Simulation summary

Calculations on the Zr5BN4 (310) surface (space group I4/m, #87) with r2SCAN meta-GGA yield a work function of 2.66 eV.

Calculations on the Pd4InSi (100) surface (space group Pnma, #62) with DFT (PBEsol) yield a work function of 4.60 eV.

With r2SCAN meta-GGA, we obtain for the TcCuAl2 (211) surface (space group P4/mmm, #123) a work function of 4.47 eV.

With r2SCAN+rVV10, we obtain for the CaPdSb (201) surface (space group Pnma, #62) a work function of 3.52 eV.